orthorhombic Li$_2$TaNbO$_6$ [Pmm2, #25]; SevenNet-l3i5 (machine-learned potential) (remark: without LO-TO splitting); top optical phonon 908 cm⁻¹
hexagonal NbW$_2$C$_3$ [P$\bar{6}$m2, #187], ordering with P3m1 symmetry, 33% of pairs unlike; PET-OMat-S (machine-learned potential) (remark: without LO-TO splitting); top optical phonon 723 cm⁻¹
MgAgAs-type LuAuSn, at p = 2 GPa; PBE (remark: without LO-TO splitting); top optical phonon 141 cm⁻¹
cubic SrHfO$_3$ [Pm$\bar{3}$m, #221]; vdW-DF (remark: without LO-TO splitting); top optical phonon 553 cm⁻¹
tetragonal ordered InP$_{0.25}$Sb$_{0.75}$ [P$\bar{4}$m2, #115]; WC (remark: without LO-TO splitting); top optical phonon 276 cm⁻¹
rhombohedral Ga$_5$PAs$_3$Sb [R3m, #160], at the lattice parameters of In$_5$PAs$_3$Sb; SevenNet-l3i5 (machine-learned potential) (remark: without LO-TO splitting); top optical phonon 236 cm⁻¹
L10 NiFe [P4/mmm], +1.5% uniaxial strain along [001]; LDA (remark: without LO-TO splitting); top optical phonon 303 cm⁻¹
TaC [P63/mmc]; PBEsol (remark: without LO-TO splitting); top optical phonon 713 cm⁻¹
orthorhombic In$_3$GaSb$_2$P$_2$ [Cmm2, #35]; PBE (remark: without LO-TO splitting); top optical phonon 288 cm⁻¹
hexagonal TaWCo$_6$ [P$\bar{6}$m2, #187]; EAM (force field) (remark: without LO-TO splitting); top optical phonon 299 cm⁻¹
Ca2PbCl6 [P-3m1]; SevenNet-0 (machine-learned potential) (remark: without LO-TO splitting); top optical phonon 221 cm⁻¹
WS$_2$, sheet, strained -0.75% along both in-plane axes; MACE-MPA-0 (machine-learned potential) (remark: without LO-TO splitting); top optical phonon 425 cm⁻¹